Calculated properties

r²SCAN+rVV10 run on stepped silicon (001)-(2×1) surface, rebonded SB edge structure, all other surface sites capped by H, reaction BH3(g) → BH2* + H* (dissociative adsorption) at the two atoms of the upper terrace's last dimer (bare Si and bare Si), 4.73 nm² surface cell (remark: not checked against measurements) finished: pre-reaction adsorption energy, negative when bound = -2.24 eV, energy of reaction, from isolated reactants to product = -2.18 eV
rev-vdW-DF2//r²SCAN+rVV10 run on hydroxylated (101) surface of α-cristobalite SiO2, 4.9 OH nm⁻², all single silanols, reaction O-MoCl2(OH)2* + H2O → O-MoCl(OH)3* + HCl (co-reactant's ligand exchange; following O-H* + MoCl5 → O-MoCl4* + HCl and then O-MoCl4* + H2O → O-MoCl3(OH)* + HCl and then O-MoCl3(OH)* + H2O → O-MoCl2(OH)2* + HCl; the grafted Mo is bonded to one O of the surface), 1.63 nm² surface cell (remark: not checked against measurements) finished: pre-reaction adsorption energy, negative when bound = -0.73 eV, reaction energy ΔE, separated reactants → separated products, at the most favorable site found = 0.07 eV
rev-vdW-DF2//r²SCAN+rVV10 run on Si(001)-2×1 with H background coverage around the reaction site and one C atom just beneath that site, reaction SiH2Cl2(g) → SiH2Cl* + Cl* (dissociative adsorption) at the two atoms of one dimer (bare Si and bare Si), 2.36 nm² surface cell (remark: not checked against measurements) finished: pre-reaction adsorption energy, negative when bound = -0.44 eV, energy of reaction, from isolated reactants to product = -2.32 eV
rev-vdW-DF2//r²SCAN+rVV10 run on otherwise H-covered Si(001)-2×1 with rebonded SB steps, reaction PH3(g) → PH2* + H* (dissociative adsorption) at two neighbouring rebonded atoms at a step's foot (bare Ge and bare Ge), 4.73 nm² cell (remark: not checked against measurements) finished: pre-reaction adsorption energy, negative when bound = -1.00 eV, energy of reaction, from isolated reactants to product = -1.85 eV